{"compound": "tetragonal PtMnSb", "space_group": "P42/mmc, #131", "method": "PBEsol", "density [g/cm³]": 10.38, "mean distance to the nearest neighbour [Å]": 2.687, "expt.": "PtMnSb (C1b, F-43m): density 10.38 g/cm³ (slowly cooled from 850 C, ordered)"}
{"compound": "tetragonal SnTiCa2O6", "space_group": "P4/mmm, #123", "method": "PBE", "density [g/cm³]": 4.513, "mean distance to the nearest neighbour [Å]": 2.116, "lattice constant a [Å]": 3.986, "lattice constant c [Å]": 7.936, "mean distance from the Ca site to its 12 nearest neighbours [Å]": 2.815}
{"compound": "L12 ScGa3", "space_group": "Pm-3m", "method": "PBE", "density [g/cm³]": 6.016, "mean distance to the nearest neighbour [Å]": 2.916, "lattice constant a [Å]": 4.124, "mean distance from the Ga site to its 12 nearest neighbours [Å]": 2.916, "expt.": "a = 4.095 Å (AuCu3 type)"}
{"compound": "cubic CdMg3", "space_group": "Pm-3m, #221", "system": "+0.8% uniaxial deformation along [001]", "method": "PBEsol", "density [g/cm³]": 3.594, "mean distance to the nearest neighbour [Å]": 3.106, "shortest distance from Mg to its first shell of neighbours [Å]": 3.106, "longest distance from Mg to its first shell of neighbours [Å]": 3.122, "mean transverse strain [%]": -0.252}
{"compound": "MoWCo4", "space_group": "F-43m", "method": "PBEsol", "density [g/cm³]": 12.31, "mean distance to the nearest neighbour [Å]": 2.440, "lattice constant a [Å]": 6.528, "mean distance from the Mo site to its 16 nearest neighbours [Å]": 2.736}
{"compound": "monoclinic Ga3GdO6", "space_group": "Cm, #8", "method": "PBEsol", "density [g/cm³]": 6.344, "mean distance to the nearest neighbour [Å]": 1.902, "lattice constant a [Å]": 12.63, "lattice constant b [Å]": 3.232, "lattice constant c [Å]": 6.035, "β of the conventional cell [°]": 100.7}
{"compound": "hexagonal NbC", "space_group": "P63mc, #186", "method": "r2SCAN", "density [g/cm³]": 6.200, "mean distance to the nearest neighbour [Å]": 2.083, "lattice constant a [Å]": 3.447, "lattice constant c [Å]": 16.39, "mean distance from the Nb site to its 4 nearest neighbours [Å]": 2.091, "expt.": "NbC (Fm-3m): density 7780 kg/m³ (298 K)"}
{"compound": "monoclinic TaHf", "space_group": "C2/m, #12", "method": "PBEsol", "density [g/cm³]": 15.36, "mean distance to the nearest neighbour [Å]": 2.827, "lattice constant a [Å]": 10.17, "lattice constant b [Å]": 4.767, "lattice constant c [Å]": 5.896, "β of the conventional cell [°]": 125.4}
{"compound": "hexagonal BiRbTe2", "space_group": "P63/mmc, #194", "method": "PBEsol", "density [g/cm³]": 6.048, "mean distance to the nearest neighbour [Å]": 3.261, "lattice constant a [Å]": 4.527, "lattice constant c [Å]": 17.00, "mean distance from the Bi site to its 6 nearest neighbours [Å]": 3.140}
{"compound": "tetragonal Ta2ScNa2O8", "space_group": "P4/mmm, #123", "method": "PBE", "density [g/cm³]": 4.845, "mean distance to the nearest neighbour [Å]": 2.220, "lattice constant a [Å]": 3.773, "lattice constant c [Å]": 13.99, "mean distance from the Na site to its 8 nearest neighbours [Å]": 3.046}
{"compound": "tetragonal Ti2Pb3SiO9", "space_group": "P4/mmm, #123", "method": "PBEsol", "density [g/cm³]": 8.579, "mean distance to the nearest neighbour [Å]": 2.047, "lattice constant a [Å]": 3.882, "lattice constant c [Å]": 11.42, "mean distance from the Si site to its 6 nearest neighbours [Å]": 1.871}
{"compound": "trigonal As4Ga3AlN8", "space_group": "P3m1, #156", "method": "PBEsol", "density [g/cm³]": 4.858, "mean distance to the nearest neighbour [Å]": 1.949, "lattice constant a [Å]": 3.099, "lattice constant c [Å]": 26.63, "mean distance from the As site to its 4 nearest neighbours [Å]": 2.255}